First-principles data

single silicon vacancy near the boundary between SiO2 and (110) Si0.75Ge0.25 epitaxially strained to Si, 8.7 Å into the Si0.75Ge0.25 from interface 1, at a site bonded to 4 Si, Fermi level at the VBM of Si0.75Ge0.25, against Si by DFT (r2SCAN) (remark: one site in one model; the defect moves or rebonds away from this site; a nearby site is lower; its rebonding leaves an atom further out short of a bond; not converged with the cell's size; not checked against measurements) → defect formation energy in charge state -3 5.74 eV
SiH3SiH2 on acac-precovered Ru(10-15) (1.8 acac/nm²), 1.69 nm² cell, acac: acetylacetonate by optB88-vdW//rev-vdW-DF2 (remark: the same calculation in rev-vdW-DF2 missed its lab check on clean surfaces; an adsorbate has partly split; an adsorbed state may be short-lived) → formation energy relative to SiH4(g) and H2(g) -4.03 eV
atomic Si adsorbed on Si-terminated NbSi2(10-12) precovered with 13.7 Si per nm², 1.53 nm² of surface per periodic cell by optB88-vdW//rev-vdW-DF2 (remark: the same calculation in rev-vdW-DF2 missed its lab check on clean surfaces; the surface itself rearranges; the layer has a lower arrangement that the search missed) → formation energy relative to SiH4(g) and H2(g) -0.13 eV, ΔE_ads relative to the clean surface (positive = weaker adsorption) 0.12 eV
O vacancy near the o-Hf0.5Zr0.5O2(100)/a-Al2O3 interface, 4.6 Å into the orthorhombic Hf0.5Zr0.5O2 from interface 2, at a site bonded to 1 Hf + 2 Zr, Fermi level at the VBM of orthorhombic Hf0.5Zr0.5O2, against O2 molecules by hybrid DFT (HSE06) (remark: one site in one model; not checked against measurements) → defect formation energy in charge state +2 -1.20 eV, defect formation energy in charge state +1 2.40 eV, defect formation energy in charge state 0 6.49 eV, defect formation energy in charge state -1 11.70 eV, defect formation energy in charge state -2 16.77 eV
CH2OH adsorbed on Ir(211) with an F precoverage of 12.8 nm⁻², 1.09 nm² of surface per periodic cell by rev-vdW-DF2 (remark: this method missed its lab check on clean surfaces) → formation energy relative to CH4(g), H2O(g) and H2(g) 0.00 eV
F interstitial in amorphous In-Zn-O (In:Zn = 1:1), site where it relaxes to a fluoride ion in the -1 charge state, F coordinated to Zn (2.06 Å) and In (2.12 Å), Fermi level at the CBM, relative to ½F2 by hybrid DFT (HSE06) (remark: a learned potential made the glass; not checked against measurements; one site in one model; includes a lasting rearrangement of the glass) → formation energy in charge state -1 -3.35 eV
CH2OH adsorbed on Mo(110) with a precoverage of 2.9 (CH3)3CN nm⁻², 1.75 nm² of surface per periodic cell by r2SCAN+rVV10//rev-vdW-DF2 (remark: the same calculation in rev-vdW-DF2 missed its lab check on clean surfaces) → formation energy relative to CH4(g), H2O(g) and H2(g) 0.73 eV
silicon monovacancy near the interface of SiO2 with the (111) face of silicon, in Si, 4.9 Å from interface 1, site coordinated by 4 Si, EF at the Si VBM, chemical potential referenced to Si by hybrid DFT (HSE06) (remark: one site in one model; not checked against measurements) → defect formation energy in charge state +2 4.10 eV